First-principles data

At the r2SCAN level, cubic BaVO3 shows a formation energy of -2.96 eV per atom. At the r2SCAN+rVV10 level, hexagonal TiTaTe4 in P6_3/mmc, no. 194 shows an average volume per atom of 27.2 A^3/atom. At the r2SCAN+rVV10 level, tetragonal KMgN in P4/nmm, no. 129 shows a net spin moment of 0.00 μ_B/atom. At the r2SCAN level, EuTaW4B4 in P4/m shows a bulk modulus B of 243 GPa. According to r2SCAN, cubic RbK2AlF6 in Fm-3m, no. 225 has a net spin moment of 0.00 μ_B/atom. According to r2SCAN+rVV10, trigonal BaV3S6Cl2 in P321, no. 150 has a rigidity modulus of 15 GPa and a modulus of elasticity of 39 GPa. At the r2SCAN level, B2 EuCd shows a net spin moment of 0.00 μ_B/atom. At the r2SCAN level, KIrGe4 in I4/mcm shows a formation energy of -0.17 eV per atom.